First-principles data

According to DFT-r2SCAN, Sr2NiPtN (space group P4/mmm, tetragonal) has an imaginary dielectric function ε_2 (interband only) at 0.5 eV of 17, an imaginary dielectric function ε_2 (interband only) at 0.75 eV of 8.9, an imaginary dielectric function ε_2 (interband only) at 1 eV of 9.9, an imaginary dielectric function ε_2 (interband only) at 1.25 eV of 11, an imaginary dielectric function ε_2 (interband only) at 1.5 eV of 11 and an imaginary dielectric function ε_2 (interband only) at 2 eV of 11.